First-principles data

pyrrole adsorbed on hydroxylated monoclinic HfO2(-111), with 2.3 terminal OH and 2.3 bridging OH per nm², undissociated, 0.76 molecules/nm² by r2SCAN+rVV10 → d_min(C_ads-Hf_surf) 2.74 Å, closest H···O hydrogen-bonding contact, adsorbate N-H as donor 1.79 Å, largest adsorption-induced change in N-H bond length 0.027 Å, largest Δd(C-C) on adsorption 0.020 Å, largest adsorption-induced change in C-N bond length -0.015 Å
wurtzite ZnO (P63mc), Cu on Zn's site next to a vacancy of Zn, charge -2, spin 1/2, about Cs symmetry, nucleus: Zn with 4 O at 1.88 to 2.01 Å, 3.16 Å from the atom with the most spin, mean of 2 alike by DD-PBE0 on HSE06 geometries → CQ(⁶⁷Zn) -16.5 MHz, Voronoi spin population of the atom 0.002 electrons
bare Mo(110), O atom (in C6H5CoO; bonded to C, and to 2 Mo of the surface) of the adsorbed product of the step CoCp(CO)2 → Co(C5H5)(CO)* + CO*, coverage 0.89 per nm² by PBEsol ΔSCF on r2SCAN+rVV10 geometries (remark: not checked against measurements; the product may have lower forms) → core-level O 1s binding-energy shift (relative to O bonded to C in gaseous CoCp(CO)2, after adding the adsorbate-free surface's work function) -2.96 eV
Pd adatom on the Fe₂P-type Pd₂Si(112̄1) surface with mixed Pd/Si termination, as-cleaved surface cell kept, top atoms shifted to the lowest minimum found by r2SCAN meta-GGA (remark: not checked against measurements; the vibrations may not be converged with the k-points; the crystal distorts easily, so it may depend on the cell; may be far off, as the crystal is nearly unstable; the path runs obliquely to this direction) → Vineyard attempt frequency across [112̄] 18 THz
isolated neutral Mg–Fe atom pair, lowest-energy state found, zero impact parameter, as a function of c.m. collision energy by scalar-relativistic CCSD(T) (remark: not checked against measurements) → r_min at 3000 eV 0.2808 Å
CH₃CHCHCH₂ adsorbate on Rh(111) by RPBE//rev-vdW-DF2 (remark: the same calculation in rev-vdW-DF2 missed its lab check) → ΔEf [CH₄(g)/H₂(g) reference] 3.75 eV
elementary step CNH* → CN* + H* on Si-terminated MoSi₂(101̄1) (hexagonal phase) by harmonic transition-state theory on RPBE//rev-vdW-DF2 (remark: the surface itself rearranges) → log10 of the backward rate constant in site⁻¹ s⁻¹ at 300 °C and unit coverages 0.7
COH* dissociation into OH* and C* on W(110) by r2SCAN+rVV10//rev-vdW-DF2 (remark: not checked against measurements) → reaction energy at infinite separation of the adsorbed species -1.48 eV